Simulation summary

Nb (Im-3m), free-standing 0.57 nm diameter [111] nanowire, 4 atoms per repeat, 300 K, current along the wire
functional: PBEsol on rescaled r2SCAN geometries
remark: not checked against measurements
ballistic conductance: 4.67 G₀
G_ballistic/A: 1.45 ×10¹⁵ S/m²
ballistic conductance per unit area relative to bulk: 0.757
σ/σ_bulk (same constant τ): 0.503
percentage of ballistic conductance carried by majority-spin electrons: 54 %

gaseous SnMeCl2, name: dichloro(methyl)tin
functional: ωB97M-V//ωB97X-D3(BJ)
Sn 5p weight in the hole orbital created by vertical ionization: 35 %
Cl 3p weight in the hole orbital created by vertical ionization: 23 %
Sn 5s weight in the hole orbital created by vertical ionization: 22 %
C 2p weight in the hole orbital created by vertical ionization: 13 %
vacated-MO fraction outside the free atoms' occupied AO shells (vertical ionization): 4 %
hole-orbital RMS radius (vertical ionisation): 2.0 Å

amorphous Si3N4 with 4.3 NH2 and 4.3 NH per nm², reaction [C4H6O2]H* + RuO4 → [C4H6O2]ORuO2(OH)* at a full inhibitor layer of butanoic acid (bound by nPrCOOH + NH2* → C4H7O2* + NH3; 4.3 per nm²), 1.16 nm² cell, gas at 10 Pa
functional: transition-state theory on optB88-vdW//r2SCAN+rVV10
remark: not checked against measurements; its edge-sharing tetrahedra may be unusually reactive; one patch of a glass that a learned potential made; the slab has a lower form; with estimated vibrations
lg(r_net / s⁻¹) per site, competing pathways excluded, T = 150 °C: -5.3
lg(r_net / s⁻¹) per site, competing pathways excluded, T = 250 °C: -4.1
lg(r_net / s⁻¹) per site, competing pathways excluded, T = 350 °C: -3.4

the gas-phase dissociative ionization e⁻ + HfOF → HfO⁺ + F + 2 e⁻
functional: PBE0-D3(BJ)//ωB97X-D3(BJ)
remark: not checked against measurements
thermochemical threshold at 0 K: 13.62 eV

Hf₀.₅Zr₀.₅O₂:Ce (12.5 cat%) in the monoclinic P21/c phase, clamped to the polar phase's (001) plane at -2% biaxial strain, in its own lowest orientation, one quasi-random Hf14Zr14Ce4O64 cell
functional: GGA-PBEsol
remark: not checked against measurements; the monoclinic phase is strongly distorted
smallest pseudocubic lattice constant: 4.985 Å
intermediate edge length of the pseudocubic cell: 5.171 Å
long-axis lattice parameter of the pseudocubic cell: 5.444 Å

clean platinum (111) surface, MoCl5 adsorbed, 1.07 nm² cell
functional: transition-state theory on r2SCAN+rVV10
remark: includes a change of the surface's moments; its electronic state is in doubt
Arrhenius activation energy for molecular desorption (250 °C): 3.17 eV
log10 of the pre-exponential factor for molecular desorption in s⁻¹ at 250 °C: 18.1
150 °C rate constant for desorption as the intact molecule, as log10(k/s⁻¹): -19.7
250 °C rate constant for desorption as the intact molecule, as log10(k/s⁻¹): -12.5
350 °C rate constant for desorption as the intact molecule, as log10(k/s⁻¹): -7.6
450 °C rate constant for desorption as the intact molecule, as log10(k/s⁻¹): -4.1

GaF3(01-12) with one added GaF3 unit, reaction Ga(acac)2* + F* → GaF(acac)2(g) at the added Ga atom (originally bonded to 6 F), 2.01 nm² cell
functional: r2SCAN+rVV10
remark: not checked against measurements; a state may be metastable
etch product desorption energy: 3.53 eV

IGZO (R3m), titanium-for-zinc substitution, ordered model, charge +2, no free-carrier scattering, 1e20 defects/cm³
functional: r2SCAN + T-matrix and Boltzmann transport
remark: this method missed its lab check on dopants that give free carriers; the defect's scattering is probably a little low; the real, disordered material conducts heat much less well
average rate of phonon scattering by defects at 0.5 THz from bond-stiffness changes alone: 0.017 ns⁻¹
average rate of phonon scattering by defects at 1 THz from bond-stiffness changes alone: 0.28 ns⁻¹
average rate of phonon scattering by defects at 1.5 THz from bond-stiffness changes alone: 1.8 ns⁻¹
average rate of phonon scattering by defects at 2 THz from bond-stiffness changes alone: 14 ns⁻¹
average rate of phonon scattering by defects at 3 THz from bond-stiffness changes alone: 47 ns⁻¹
average rate of phonon scattering by defects at 4 THz from bond-stiffness changes alone: 44 ns⁻¹

OH-terminated α-quartz SiO₂(0001) with 9.7 geminal OH groups per nm², ordered monolayer of the aminosilane C16H21NSi (O-H* + R-SiMe2(NMe2) → O-SiMe2R* + HNMe2, R = biphenyl-4-yl), 2.44 molecules per nm², 2 per cell
functional: rev-vdW-DF2
remark: includes a rearrangement of the surface
mean number of adsorbate–substrate bonds: 1 per molecule
mean bond length between adsorbate Si and surface O: 1.70 Å

scission of surface-bound HCl into adsorbed Cl and H on the Si-terminated (011) plane of IrSi (Miller indices referred to axes with b < a < c)
functional: rev-vdW-DF2
remark: not checked against measurements
surface reaction energy ΔE, each adsorbate in its own cell: -1.39 eV

MnP-type NiSi(010) with 7.0 H atoms per nm², deposited at random and annealed, mean of 2 samples, 114 Å² surface cell
functional: LAK + Boltzmann transport
remark: the same calculation in r2SCAN missed its lab check on pure metals
drift-momentum loss fraction 1 − p on electron scattering (specular = 0): 0.866
excess resistivity × film thickness per surface, thick-film limit, mean over current directions: 18.83 μΩ cm nm
resistivity size-effect coefficient per surface, Δρ × t, thick-film limit, transport along [100]: 14.32 μΩ cm nm
resistivity size-effect coefficient per surface, Δρ × t, thick-film limit, transport along [001]: 23.35 μΩ cm nm

surface reaction CH₃CH_ads → CH₃_ads + CH_ads on NiSi₂(111), Si termination
functional: RPBE//rev-vdW-DF2
Ea from the adsorbed reactant: 2.03 eV